Compound  Symmetry  System  Method  Remark  Isotropic component of the aluminum-27 hyperfine interaction [MHz]  ²⁷Al dipolar hyperfine coupling b (A∥ = a_iso + 2b) [MHz]
theta-Al2O3  C2/m  Hf on Al's site next to interstitial H, charge -1, spin 1/2, on the Al site with 6 O at a mean 1.93 Å, about Cs symmetry, nucleus: Al with 4 O at 1.77 to 1.86 Å, 2.88 Å from the atom with the most spin  HSE06  the isotropic part lacks core polarization  196  16.5
wurtzite aluminum nitride  P6_3mc  B–Y defect pair (B_Al–Y_Al), charge +1, spin 1/2, about Cs symmetry, nucleus: Al with 4 N at 1.87 to 1.89 Å, 4.61 Å from the atom with the most spin, mean of 2 alike  r²SCAN on HSE06 geometries  the isotropic part lacks core polarization  4.06  1.30